nickel monotelluride (R3m), freestanding sheet, 1 ML
functional: r2SCAN+rVV10+SOC
remark: doubtful
work function: 4.77 eV

TiNbVIr (F$\bar{4}$3m)
functional: HSE12s
density of states within about 0.2 eV of the Fermi level: 0.641 states/eV per atom
mean Fermi velocity: 4.491 10⁵ m/s

Li$_{2}$ZnSi(0001) surface (P6$_{3}$/mmc), 4.1-Å-thick slab
functional: HSE06
ionization potential: 2.13 eV

beta-molybdenum diboride, Cl atom occupying a B lattice site (site 2 of 2), substituted fraction x = 1/16
functional: r²SCAN
substitution energy: 9.29 eV

K$_{2}$CdSnS$_{4}$ (I$\bar{4}$2m)
functional: vdW-DF-cx
hole mass (harmonic mean over directions): 1.155 m_e

ordered In$_{0.8}$Ga$_{0.2}$As(100) surface (I$\bar{4}$m2), 4.2-Å-thick slab
functional: PBEsol
calculated band gap: 1.11 eV
experiment: In0.8Ga0.2As (alloy, F-43m): band gap = 0.51 eV (film, 300 K, direct, epitaxial single crystal on (100) GaAs, n = 1e17 to 1e18 cm-3, electroreflectance)

Pt2Si (I4/mmm), Sn substituting for Pt, 1 in 16
functional: rev-vdW-DF2
density of states within about 0.4 eV of the Fermi level: 0.382 states/eV per atom

WRh3 (Pmmn), (100) surface, 10.8 Å film
functional: PBEsol
density of states within about 0.2 eV of the Fermi level: 1.057 states/eV per atom

Rh$_{3}$Cu$_{7}$(110) surface (C2/m), 7.0-Å-thick slab
functional: r²SCAN
work function: 4.72 eV

Nb$_{2}$MoZn (P4/mmm), Hf atom occupying a Nb lattice site, substituted fraction x = 1/16
functional: LDA
remark: doubtful: it includes the strain energy of another functional's geometry
substitution energy: -0.43 eV

Ca2Ru4B2SnSi3 (I4mm)
functional: HSE06
energy of formation: -0.59 eV per atom

W$_{3}$CrCN$_{3}$ (P3m1), neutral N self-interstitial, 32-atom host supercell
functional: r2SCAN+rVV10
density of states within about 0.4 eV of the Fermi level: 0.432 states/eV per atom

WMo$_{3}$Se$_{5}$Te$_{3}$ (P1)
functional: HSE06+D3(BJ)
calculated widest gap near the Fermi level: 1.162 eV
calculated gap between filled and empty levels: 1.162 eV

Ga$_{3}$AlPAs$_{3}$ (Pmm2), Sn atom occupying a Ga lattice site (next to 3 As and 1 P), substituted fraction x = 1/12
functional: PET-OMAD-S (machine-learned potential)
substitution energy: 0.72 eV

L21 MnCo$_{2}$Ge, Ag atom occupying a Ge lattice site, substituted fraction x = 1/8
functional: PBEsol
density of states within about 0.4 eV of the Fermi level: 0.485 states/eV per atom
spin polarisation near the Fermi level: 56.07 %
net spin moment of the cell: 37.14 μB
largest spin moment on one atom: 2.981 μB

Ir$_{5}$Al$_{6}$ (C2/m), Zn atom occupying an Al lattice site (12-fold site), substituted fraction x = 1/18
functional: PBEsol
substitution energy: 1.12 eV